| compound | symmetry | case | method | remark | result |
|---|---|---|---|---|---|
| gas-phase reaction HfEt4 + H2S → HfEt3(SH) + C2H6 | - | - | CCSD(T)//PBE0-D3(BJ) | not checked against measurements; the barrier from the reactants' complex may be much higher | ΔH^‡ at 298 K for one step, referenced to isolated reactants 7.4 kJ mol⁻¹ |
| CH<sub>3</sub>C(C)CH<sub>2</sub>* → CH<sub>3</sub>C(C)CH* + H* on Ru(10-15) | - | - | r²SCAN+rVV10//rev-vdW-DF2 | not checked against measurements | reaction energy at infinite separation of the adsorbed species -0.36 eV |
| alpha-silicon nitride | - | substitutional boron impurity at the nitrogen site, Wyckoff 2a site, 3-fold coordinated by Si, mean neighbour distance 1.73 Å | DD-RSH-CAM | - | r<sub>min</sub>(B–Si), charge state q = -1 1.85 Å; Δr(B) from the lattice site, q = -1 0.04 Å; r<sub>min</sub>(B–Si), charge state q = -2 1.79 Å; Δr(B) from the lattice site, q = -2 0.04 Å |
| α-cristobalite SiO<sub>2</sub>(101) slab with single (Q3) silanols at a coverage of 4.9 nm⁻² | - | C atom (in C4H8O; bonded to H, O and C, and to O of the surface) of reacted butanal (turned into C4H9O2 (with OH from the slab, on Si)), adsorption density 0.61 nm⁻² | r²SCAN+rVV10 | other products may be lower | C–H bond length 1.10 Å; C–O bond length 1.42 Å; C–C bond length 1.51 Å; adsorbate–surface C–O bond length 1.41 Å; height relative to the topmost heavy atom of the surface before adsorption 0.9 Å |
| low-density a-InGaZnO<sub>4</sub> (ρ = 4.75 g/cm³) | - | O atom (bonded to 1 Ga and 3 Zn at 1.86 to 2.05 Å), pristine structure from quench run 2 | r²SCAN with semicore states | such values missed their lab check; a learned potential made the glass | C_Q(¹⁷O) 1.71 MHz |
| Co | P63/mmc | cleavage through a sheet of Zr on Co sites in the (0001) plane, 4.78 Zr per nm² or 1 per 4 primitive cells of the plane, neutral cell, cut between atomic planes 1.98 Å apart | r²SCAN on rescaled PBEsol geometries | the same calculation in PBEsol missed its lab check | change in relaxed ideal work of fracture per Zr atom (energy at the new surface minus that in the bulk, negative if embrittling) -1.17 eV; relaxed (W<sub>sep</sub> − W<sub>sep</sub>,pure)/W<sub>sep</sub>,pure -20.3 % |
| an extra Na atom in hydrogenated amorphous silicon carbonitride (SiCN:H) with 21% H | - | Fermi level at mid-gap | HSE06 on r²SCAN geometries | not checked against measurements; the glass is a bond-switching model; the cell was lower at charge 0, which isn't counted; the guest binds to a flaw of the glass in some cells | equilibrium charge state 1 e |
| amorphous In-Ga oxide (In:Ga = 3:1) | - | O atom (bonded to 2 In and 1 Ga at 1.84 to 2.38 Å), defect-free, quenched sample 1 | DFT (r2SCAN) | such values missed their lab check; a learned potential made the glass | C_Q(¹⁷O) 5.21 MHz; EFG asymmetry parameter η 0.23 |
| Si at the Mo(110)/bcc Ta(110) coincidence interface | - | 1 solute per 0.63 nm², 9:8 surface unit cell match, twist angle 19.5°, Ta strain 1.1% and 1.1% | DFT (r2SCAN) | not checked against measurements; an idealized interface, with no sites tried inside the Ta; an atom of the conductor has entered the other material | solute segregation energy from a bulk Mo substitutional site to the Ta fracture surface (negative = favourable) -1.44 eV |
| SiH3SiH2 adsorbed on Mo(110) | - | - | r²SCAN+rVV10//rev-vdW-DF2 | the same calculation in rev-vdW-DF2 missed its lab check | formation energy (reference species: SiH<sub>4</sub>(g), H<sub>2</sub>(g)) -2.47 eV |
| the reaction CH3C(CH)OH* → CH3C(C)OH* + H* on Cu(111) | - | - | rev-vdW-DF2 | this method missed its lab check | activation barrier relative to the adsorbed reactant 0.93 eV |
| elementary step AlI<sub>3</sub>* + CuCl* → AlClI<sub>3</sub>* + Cu* on Al-terminated θ-CuAl<sub>2</sub>(001) | - | - | r²SCAN+rVV10//rev-vdW-DF2 | this method puts whole depositions too far uphill; an adsorbate has partly split; the surface itself rearranges | reaction energy at infinite separation of the adsorbed species 0.04 eV |